Computed values

compound & space group & theory & largest atomic moment [μB] & magnetisation [T] & size of the spin polarisation at Fermi level [%] & lead of parallel spins over the best other order [meV per magnetic atom] \\
\hline
KSr$_{3}$Ir$_{2}$Ta$_{2}$O$_{12}$ & P4$_{2}$/n, No. 86 & r²SCAN & 0.23 & 0.05 & 75 & 7 \\